Computed values

Task: estimate the r²SCAN+rVV10 result for Y2Bi (P4/nmm).
Answer: states at the Fermi level per eV per atom of its element (Y 4d) 0.82, states at the Fermi level per eV per atom of its element (Bi 6s) 0.005 and states at the Fermi level per eV per atom of its element (Bi 6p) 0.072

Q: What does r²SCAN give for In2Au5Pd (#55)?
A: The electrons per atom (filled shells, In 5p) is 2.3 and the band centre from the Fermi level (filled shells, In 5p) is -4.29 eV.